crystal	space group	functional	formation enthalpy [eV per atom]
Sr2BiTaO6	I4/m, no. 87	DFT-PBEsol	-2.70
Sc3LaN	Pm-3m, no. 221	PET-OMat-S (machine-learned potential)	-0.48